Calculated properties

r²SCAN+rVV10 gives bis(tert-butylimido)bis(dimethylamido)molybdenum adsorbed on bare (110) face of tungsten (1.48 nm² surface unit cell) a ΔE_ads for the molecularly adsorbed state (negative = stable) of -5.57 eV.
r²SCAN+rVV10 gives methoxytrimethylsilane adsorbed on amorphous Al2O3 surface bearing 7.2 OH groups per nm² (1.11 nm² surface unit cell) (remark: not checked against measurements; one patch of a glass that a learned potential made; the slab has a lower form) a ΔE_ads for the molecularly adsorbed state (negative = stable) of -1.19 eV.
HSE06-D3(BJ)//r²SCAN+rVV10 predicts that methoxo(methyl)bis(methylcyclopentadienyl)hafnium adsorbed on a full inhibitor layer of acetic acid (bound by AcOH + OH* → C2H3O2* + H2O; 6.7 per nm²), less one molecule per cell, on amorphous HfO2 with 6.7 OH per nm² (1.19 nm² cell) (remark: not checked against measurements; one patch of a glass that a learned potential made) has a ΔE_ads for the molecularly adsorbed state (negative = stable) of -0.84 eV.
rev-vdW-DF2//r²SCAN+rVV10 predicts that chlorotrimethylsilane adsorbed on bare (111) face of copper (0.88 nm² surface unit cell) (remark: this method missed its lab check on desorption) has a ΔE_ads for the molecularly adsorbed state (negative = stable) of -0.42 eV.
r²SCAN+rVV10 gives MoO2Cl2 adsorbed on a full inhibitor layer of C6H6 (bound by C6H6 → C6H5* + ½ H2; 2.6 per nm²), less one molecule per cell, on bare (110) face of molybdenum (1.54 nm² surface unit cell) (remark: not checked against measurements) a ΔE_ads for the molecularly adsorbed state (negative = stable) of -5.61 eV.
HSE06-D3(BJ)//r²SCAN+rVV10 gives bis(ethylcyclopentadienyl)ruthenium adsorbed on a full inhibitor layer of acetylacetone (enol) (bound by Hacac → C5H7O2* + H*; 0.7 per nm²) on amorphous SiO2 surface bearing 4.1 OH groups per nm² (1.45 nm² surface unit cell) (remark: not checked against measurements; one patch of a glass that a learned potential made; the slab has a lower form) a ΔE_ads for the molecularly adsorbed state (negative = stable) of -1.15 eV.
r²SCAN+rVV10 gives trichloro(cyclopentadienyl)hafnium adsorbed on a full inhibitor layer of butanethiol (bound by BuSH → C4H9S* + ½ H2; 5.7 per nm²), less one molecule per cell, on bare Ru(0001) (1.57 nm² cell) (remark: not checked against measurements) a ΔE_ads for the molecularly adsorbed state (negative = stable) of -0.59 eV.
r²SCAN+rVV10 predicts that trimethoxy(propyl)silane adsorbed on beta-Si3N4 (0001) with 6.0 OH and 6.0 NH groups per nm² (1.50 nm² surface unit cell) (remark: not checked against measurements; the slab has a lower form) has a ΔE_ads for the molecularly adsorbed state (negative = stable) of -1.06 eV.
optB88-vdW//r²SCAN+rVV10 gives MoF6 adsorbed on pristine TiC(100) (1.21 nm² surface unit cell) (remark: not checked against measurements) a ΔE_ads for the molecularly adsorbed state (negative = stable) of -2.64 eV.
r²SCAN+rVV10 predicts that MoO2Cl2 adsorbed on a full inhibitor layer of 1,3-dimethylimidazol-2-ylidene (bound by IMe → C5H7N2* + ½ H2; 3.4 per nm²), less one molecule per cell, on pristine TiN(100) (1.78 nm² surface unit cell) (remark: not checked against measurements; its electronic state is in doubt) has a ΔE_ads for the molecularly adsorbed state (negative = stable) of -4.77 eV.
HSE06-D3(BJ)//r²SCAN+rVV10 predicts that H2 adsorbed on a full inhibitor layer of acetylacetone (enol) (bound by Hacac + OH* → C5H7O2* + H2O; 3.0 per nm²) on hydroxylated ZrO2(-111) in the monoclinic phase, with 4.5 bridging OH/nm² (1.33 nm² surface unit cell) (remark: r2SCAN+rVV10 missed its lab check on layers' densities and losses) has a ΔE_ads for the molecularly adsorbed state (negative = stable) of -0.04 eV.
optB88-vdW//r²SCAN+rVV10 predicts that HfCl4 adsorbed on a full inhibitor layer of acetic acid (bound by AcOH + OH* → C2H3O2* + H2O; 3.9 per nm²) on amorphous Ta2O5 with 4.7 OH per nm² (1.27 nm² cell) (remark: not checked against measurements; one patch of a glass that a learned potential made; the slab has a lower form) has a ΔE_ads for the molecularly adsorbed state (negative = stable) of -1.81 eV.
RPBE//r²SCAN+rVV10 gives tetrakis(dimethylamido)titanium adsorbed on bare (0001) face of cobalt (0.84 nm² surface unit cell) (remark: not checked against measurements; crowded by its periodic images) a ΔE_ads for the molecularly adsorbed state (negative = stable) of 1.43 eV.
HSE06-D3(BJ)//r²SCAN+rVV10 predicts that MoCl5 adsorbed on a full inhibitor layer of aniline (bound by aniline + OH* → C6H6N* + H2O; 4.2 per nm²), less one molecule per cell, on Cu2O(100) slab with 5.6 bridge-bonded OH per nm² (native Cu oxide model) (1.43 nm² surface unit cell) (remark: not checked against measurements; its electronic state is in doubt; the adsorbed precursor is ionized, so this holds only at about one per cell) has a ΔE_ads for the molecularly adsorbed state (negative = stable) of -1.96 eV.
rev-vdW-DF2//r²SCAN+rVV10 predicts that MoO2Cl2 adsorbed on NH2/NH3-terminated AlN(0001), with NH2 on 3/4 and NH3 on 1/4 of the topmost Al atoms (1.00 nm² surface unit cell) (remark: not checked against measurements; includes a surface proton's move; the polar slab has an unscreened field) has a ΔE_ads for the molecularly adsorbed state (negative = stable) of -0.64 eV.